Computed values

## phosphorus dopant on germanium site 6 (surrounded by 5 Ti, 1 Ge and 1 Si) in an amorphous Ti0.50(Si,Ge)0.50 contact layer on Si0.5Ge0.5 (wide sample 4)
HSE06 with spin–orbit coupling results
segregation energy from the bulk: -1.20 eV
shift of the electron barrier: 0.004 eV